DFT results

DFT (r2SCAN) gives a vacant Si site near the boundary between HfO2 and a Si(001) substrate (HfO2/Si(001) interface 1 at the upper face of the Si, 1.7 Å deep in Si, site with Si coordination number 4) (remark: one site in one model; one charge is only metastable; the defect moves or rebonds away from this site; includes a wider rearrangement of the stack; the carrier is trapped on other atoms nearby; the same calculation in HSE06 missed its lab check) a transition level above valence band of Si (-1/-2) of 1.12 eV.

DFT (r2SCAN) predicts that interstitial Cl near the interface of HfO2/SiO2 on Si(001) (model 2) (1.7 Å into the amorphous SiO2 from interface 4, the lower (001) face of Si against SiO2, bonded to 1 Si at charge +1, bonded to 1 Hf + 1 Si at charge -1) (remark: one site in one model; its rebonding leaves an atom further out short of a bond; not converged with the cell's size; the same calculation in HSE06 missed its lab check) has a transition level above valence band of Si (+1/0) of 0.09 eV.

DFT (r2SCAN) gives a complex of one nitrogen vacancy and 2 hydrogen atoms near the interface of Si3N4 on Si(001) (3.7 Å deep in a-Si3N4, measured from interface 1) (remark: one site in one model; one charge is only metastable; the glass itself may hold the carrier; the passivant doesn't stay bonded at the defect; the defect moves or rebonds away from this site; the same calculation in HSE06 missed its lab check) a transition level above valence band of Si (+3/+1) of -0.75 eV.

DFT (r2SCAN) predicts that a vacant Si site near the boundary between Si4O5N2 and a Si(001) substrate (1.0 Å into the Si from interface 1, at a site bonded to 1 O + 3 Si) (remark: one site in one model; one charge is only metastable; a nearby site is lower; a lower state of another sort isn't counted; the same calculation in HSE06 missed its lab check) has a transition level above valence band of Si (0/-1) of 1.06 eV.

TASK gives interstitial oxygen near the SiO2/Si(110) heterointerface (d = 4.8 Å from interface 1 into a-SiO2, bonding: 2 Si (q = 0), 2 Si (q = -2)) (remark: one site in one model; a metastable level in HSE06; the defect moves or rebonds away from this site; its depth differs with its charge; the same calculation in HSE06 missed its lab check) a transition level above valence band of Si (0/-1) of 0.45 eV.